Simulation summary

PBEsol run on theta-TaN(11-20) slab (P-6m2, no. 187), 7.3 Å thick layer finished: DOS near EF (about ±0.2 eV) = 0.539 states/eV per atom